[r²SCAN] tetragonal ZrNaSe2 (#141): total magnetic moment per atom = 0.00 Bohr magnetons per atom
[HSE06] rhombohedral SnGeSe2 (#160): total magnetic moment per atom = 0.00 Bohr magnetons per atom
[r²SCAN] Li2NiAl4 (Cmcm): total magnetic moment per atom = 0.00 Bohr magnetons per atom
[linear response in r2SCAN] rhombohedral MoTi2C2N (#166): λ = 0.47